DFT results

Q: What does r2SCAN+U+rVV10 give for Tl$_{23}$Cu$_7$AuTcBr$_{48}$ [P$\bar{1}$]?
A: The shear modulus is 8 GPa and the Young's modulus is 21 GPa.

Q: What does r2SCAN give for Mg$_3$Ga$_{12}$As$_{14}$ [P3m1]?
A: The formation energy is -0.5 eV/atom.

Task: estimate the r2SCAN result for CeZr$_2$N$_4$ [Cmcm].
Answer: formation energy -1.8 eV/atom

Task: estimate the r2SCAN+rVV10 result for the (120) face of LiBaAl$_3$N$_4$ [P4$_2$/m].
Answer: surface energy 1.4 J/m2

Q: What does PBEsol give for WC-type ruthenium monoboride?
A: The volume is 10 Å³/atom.

Task: estimate the r2SCAN result for NiPtSi [P4/nmm].
Answer: formation energy -0.7 eV/atom

Q: What does r2SCAN give for FeCo$_2$Pt [P4/mmm]?
A: The density is 12.30 g/cm³, the energy above competing phases is 49 meV/atom, the cohesive energy is 5.11 eV/atom and the states at Fermi level is 0.72 per eV per atom.

Q: What does r2SCAN+rVV10 give for Mg2SnI6 [P-31m]?
A: The magnetic moment is 0.0 μB/atom.

Task: estimate the r2SCAN result for CuGa$_{35}$N$_{36}$ [P3m1].
Answer: formation energy -0.6 eV/atom

Q: What does r2SCAN+rVV10 give for aluminum arsenide (AlAs)?
A: The mean surface energy of the equilibrium shape is 0.99 J/m², the share of the equilibrium shape on its main form of face is 98 %, the flatness of the equilibrium shape is 1, the elongation of the equilibrium shape is 1, the sphericity of the equilibrium shape is 0.91 and the formation energy of a 5 nm particle is -0.423 eV per atom.

Q: What does r2SCAN give for HfTiSiN$_4$ [P4$_1$22]?
A: The formation energy is -1.4 eV/atom.

Q: What does r2SCAN give for Fe$_{16}$Ag$_2$Ga$_5$Te$_4$ [P4/mmm]?
A: The shear modulus is 40 GPa and the Young's modulus is 104 GPa.

Q: What does r2SCAN give for Sr3Ga3Ge2TaO14 [P321]?
A: The calculated least direct gap is 4.28 eV.

Task: estimate the HSE06 result for Y$_{16}$In$_{15}$AlO$_{48}$ [P$\bar{1}$].
Answer: density 6.44 g/cm³ and energy above competing phases 63 meV/atom

Q: What does r2SCAN give for LiAgAlBS$_4$ [I$\bar{4}$]?
A: The calculated band gap is 2.7 eV.

Q: What does r2SCAN give for the (01$\bar{1}$2) face of magnesia (MgO) [R$\bar{3}$m]?
A: The surface energy is 1.6 J/m2.
As measured, MgO (Fm-3m) has a surface energy of 1.2 J/m² (experimental).

Task: estimate the r2SCAN result for Fe$_5$Ge$_3$B [P6$_3$/mcm].
Answer: magnetic moment 0.9 μB/atom

Q: What does HSE06 give for Sr7PbO8 [Fm-3m]?
A: The volume is 17 Å³/atom.

Q: What does RPBE give for the (100) surface of Ti3TaC4 [Pm-3m] (slab: large)?
A: The adsorption energy of H by RPBE is -0.26 eV.

Q: What does r2SCAN give for CsPd$_9$Sb$_4$ [I4/mcm] (ISPIN = 1)?
A: The volume is 19 Å³/atom.

Task: estimate the r2SCAN result for Th2Ir2Pt4Ga [R-3m].
Answer: magnetic moment 0.0 μB/atom

Task: estimate the r2SCAN result for ZrPt$_5$Al [C2/m].
Answer: bulk modulus 224 GPa

Task: estimate the r2SCAN+rVV10 result for Y2Bi4O8Te [P42/mcm].
Answer: magnetic moment 0.0 μB/atom

Q: What does r2SCAN give for RbBa$_3$Ir$_6$O$_{19}$ [R3]?
A: The volume is 15 Å³/atom.

Q: What does r2SCAN+rVV10 give for Ta$_2$Mo$_2$O$_{11}$ [R$\bar{3}$m]?
A: The bulk modulus is 55 GPa.

Q: What does HSE06 give for CuO2 [Pbca]?
A: The calculated least direct gap is 2.90 eV, the density is 5.25 g/cm³ and the energy above competing phases is 203 meV/atom.

Task: estimate the r2SCAN result for Y$_3$Hf$_4$N$_8$ [R$\bar{3}$m].
Answer: shear modulus 107 GPa and Young's modulus 273 GPa

Task: estimate the HSE06, with the vacuum from r2SCAN+rVV10 result for the (201) face of mercury(II) metavanadate (HgV$_2$O$_6$) [C2/m].
Answer: ionisation energy by HSE06 8.28 eV and electron affinity by HSE06 at the most stable face 4.93 eV

Task: estimate the r2SCAN+U+rVV10 result for Mn$_{13}$Ge$_2$I$_{24}$ [P$\bar{1}$] (remark: the magnetic order is undecided).
Answer: magnetic moment 0.6 μB/atom

Q: What does r2SCAN give for KYbP$_2$O$_7$·2H$_2$O [P2$_1$/c]?
A: The density is 3.51 g/cm³, the energy above competing phases is 17 meV/atom and the cohesive energy is 4.80 eV/atom.

Q: What does r2SCAN give for MgBe$_3$O$_4$ [I$\bar{4}$2m]?
A: The bulk modulus is 193 GPa.

Task: estimate the r2SCAN result for Sn$_3$Ta$_7$O$_{20}$ [C2/c].
Answer: formation energy -2.7 eV/atom